- dissociation of GeHFCl into GeHF and Cl in the gas phase: PBE0-D3(BJ)//ωB97X-D3(BJ) (remark: not checked against measurements) dissociation energy at 0 K 2.68 eV
- loss of NH3 from Mo(CO)(NH3) to give Mo(CO) in the gas phase: B2GP-PLYP-D3(BJ)//ωB97X-D3(BJ) (remark: not checked against measurements) dissociation energy at 0 K 1.16 eV
- loss of CF3 from AsH2(CF3) to give AsH2 in the gas phase: B2GP-PLYP-D3(BJ)//ωB97X-D3(BJ) (remark: not checked against measurements) dissociation energy at 0 K 2.63 eV
- loss of PH3 from GaCl2(PH3) to give GaCl2 in the gas phase: ωB97M-V//ωB97X-D3(BJ) (remark: not checked against measurements) dissociation energy at 0 K 0.41 eV